r²SCAN+rVV10 gives the etch step (*C)2(*CH)CH + HF(g) + HF(g) → (*C)2(*CH)CF + HF(g) + H2(g) (HF replacing H, with a second HF as the proton's relay) on dimer-reconstructed diamond(100)-(2×1) capped with one H per dimer atom (1.01 nm² surface cell) (remark: the saddle may be that of another motion; charges from the smooth valence density) a Bader charge of the reacting C atom at the transition state of 0.02 e.
r²SCAN+rVV10 gives the etch step (*CH2)SiF(CH3)2 + H2O(g) → *CH3 + SiF(CH3)2(OH)(g) (H2O breaking the last Si-C back bond) on hydroxylated α-cristobalite SiO2(101) (4.9 OH/nm², single silanols) (1.63 nm² surface cell) (remark: charges from the smooth valence density) a Bader charge of the reacting C atom at the transition state of -1.24 e, a Bader charge of the reacting Si atom at the transition state of 2.94 e, a Bader charge of the reacting O atom at the transition state of -1.36 e and a Bader charge of the reacting H atom at the transition state of 0.40 e.